Q: What does ωB97M-V//ωB97X-D3(BJ) give for the gas-phase dissociation SeMeCl⁺ → SeCl⁺ + CH3 (remark: not checked against measurements)?
A: The energy change on dissociation at 0 K is 3.16 eV.

Q: What does ωB97M-V//ωB97X-D3(BJ) give for the gas-phase dissociation GeMe3I⁺ → GeMe2I⁺ + CH3 (remark: not checked against measurements)?
A: The energy change on dissociation at 0 K is 1.49 eV.

Task: estimate the ωB97M-V//ωB97X-D3(BJ) result for the gas-phase dissociation NEt2⁻ → CH3CH2NCH2 + CH3⁻ (parent molecule: diethylaminyl radical) (remark: not checked against measurements).
Answer: energy change on dissociation at 0 K 1.64 eV

Q: What does ωB97M-V//ωB97X-D3(BJ) give for the gas-phase reaction SbH3⁻ → SbH2⁻ + H (remark: not checked against measurements; the ion is at best metastable)?
A: The energy change on dissociation at 0 K is 0.80 eV.

Q: What does ωB97M-V//ωB97X-D3(BJ) give for the gas-phase fragmentation of PO2F⁺ to F⁺ and neutral PO2 (remark: not checked against measurements)?
A: The energy change on dissociation at 0 K is 9.86 eV.

Task: estimate the ωB97M-V//ωB97X-D3(BJ) result for loss of C2H4 from gas-phase Pt(C2H4)(CO)3⁺ to form Pt(CO)3⁺ (remark: not checked against measurements).
Answer: energy change on dissociation at 0 K 1.03 eV

Task: estimate the ωB97M-V//ωB97X-D3(BJ) result for the gas-phase dissociation TaCl(NMe2)⁺ → Ta(NMe2)⁺ + Cl (remark: not checked against measurements; a ground state's spin is unsure).
Answer: energy change on dissociation at 0 K 5.00 eV

Task: estimate the ωB97M-V//ωB97X-D3(BJ) result for the gas-phase dissociation Mo(PhEt)(CO)3⁻ → Mo(CO)3⁻ + PhEt (PhEt: ethylbenzene) (remark: not checked against measurements).
Answer: energy change on dissociation at 0 K 1.92 eV

Q: What does ωB97M-V//ωB97X-D3(BJ) give for the gas-phase dissociation Mo(CO)(CNMe)⁻ → Mo(CO)⁻ + CNMe (CNMe: methyl isocyanide) (remark: not checked against measurements; unsure, as CCSD(T) disagrees; a ground state's spin is unsure; spin-contaminated)?
A: The energy change on dissociation at 0 K is 1.59 eV.

Task: estimate the ωB97M-V//ωB97X-D3(BJ) result for the gas-phase dissociation MnH2⁻ → MnH + H⁻ (remark: not checked against measurements; a ground state's spin is unsure).
Answer: energy change on dissociation at 0 K 2.84 eV

Task: estimate the ωB97M-V//ωB97X-D3(BJ) result for the gas-phase fragmentation of GeF2Br⁺ to Br⁺ and neutral GeF2 (remark: not checked against measurements).
Answer: energy change on dissociation at 0 K 3.46 eV

Task: estimate the ωB97M-V//ωB97X-D3(BJ) result for the gas-phase dissociation BClBr⁺ → BCl + Br⁺ (remark: not checked against measurements).
Answer: energy change on dissociation at 0 K 7.13 eV

Q: What does ωB97M-V//ωB97X-D3(BJ) give for the gas-phase dissociation CH3CHF2⁺ → CHF2CH2 + H⁺ (parent molecule: 1,1-difluoroethane) (remark: not checked against measurements)?
A: The energy change on dissociation at 0 K is 6.36 eV.

Task: estimate the ωB97M-V//ωB97X-D3(BJ) result for the gas-phase dissociation TaCl(OMe)⁺ → TaCl⁺ + OCH3 (remark: not checked against measurements).
Answer: energy change on dissociation at 0 K 5.66 eV

Q: What does ωB97M-V//ωB97X-D3(BJ) give for the gas-phase reaction As(NH2)2⁻ → As(NH2)⁻ + NH2 (remark: not checked against measurements)?
A: The energy change on dissociation at 0 K is 2.75 eV.

Q: What does ωB97M-V//ωB97X-D3(BJ) give for gas-phase elimination of an atomic hydrogen anion from ZnH(NH2)⁻ to leave Zn(NH2) (remark: not checked against measurements; more diffuse functions might bind the anion more; the ion is at best metastable)?
A: The energy change on dissociation at 0 K is 2.33 eV.

Q: What does ωB97M-V//ωB97X-D3(BJ) give for the gas-phase dissociation Fe(OH)(Me-amd)⁻ (rearranged) → Fe(OH)⁻ + Me-amd (Me-amd: N,N'-dimethylacetamidinato) (remark: not checked against measurements)?
A: The energy change on dissociation at 0 K is 3.11 eV.

Q: What does ωB97M-V//ωB97X-D3(BJ) give for the gas-phase dissociation Rh(dmae)⁺ → Rh⁺ + dmae (dmae: 2-dimethylaminoethoxo) (remark: not checked against measurements; an atom's spin-orbit lowering may be too small)?
A: The energy change on dissociation at 0 K is 4.22 eV.

Q: What does ωB97M-V//ωB97X-D3(BJ) give for the gas-phase dissociation Mo(EtCp)(CO)(NO)⁺ → Mo(CO)(NO) + EtCp⁺ (remark: not checked against measurements; the double hybrid and the other functionals disagree; a ground state's spin is unsure)?
A: The energy change on dissociation at 0 K is 5.87 eV.

Task: estimate the ωB97M-V//ωB97X-D3(BJ) result for the gas-phase dissociation TiH3Cl⁺ (rearranged) → TiH2Cl⁺ (rearranged) + H (remark: not checked against measurements; unsure, as CCSD(T) disagrees).
Answer: energy change on dissociation at 0 K 1.90 eV

Q: What does ωB97M-V//ωB97X-D3(BJ) give for the gas-phase dissociation ZnMe(dmp)⁺ → ZnMe + dmp⁺ (rearranged) (dmp: 3-dimethylaminopropyl) (remark: not checked against measurements)?
A: The energy change on dissociation at 0 K is 1.05 eV.

Q: What does ωB97M-V//ωB97X-D3(BJ) give for the gas-phase reaction OsOF2⁻ → OsOF⁻ + F (remark: not checked against measurements)?
A: The energy change on dissociation at 0 K is 4.42 eV.

Task: estimate the ωB97M-V//ωB97X-D3(BJ) result for the removal of one neutral hydrogen atom from a free, rearranged NSi2H6⁺ ion to leave SiH3NSiH2⁺ (parent molecule: disilylaminyl radical) (remark: not checked against measurements).
Answer: energy change on dissociation at 0 K 4.80 eV

Task: estimate the ωB97M-V//ωB97X-D3(BJ) result for gas-phase elimination of an atomic hydrogen anion from RuH(PF3)4⁻ to leave Ru(PF3)4 (remark: not checked against measurements).
Answer: energy change on dissociation at 0 K 5.46 eV